Simulation summary

LDA run on Ba4SrAu2S4O4 in Immm (remark: doubtful: it includes the strain energy of another functional's geometry) finished: mixing enthalpy with respect to I4/mmm Ba4SrAu2O8 and I4/mmm Ba4SrAu2S8 = 131.7 meV atom⁻¹
MACE-MPA-0 (machine-learned potential) run on Au2SrBa4S2O6 in C2/m (remark: doubtful: the cell and its end members may not have kept one structure) finished: mixing enthalpy with respect to I4/mmm Ba4SrAu2O8 and I4/mmm Ba4SrAu2S8 = 21.17 meV atom⁻¹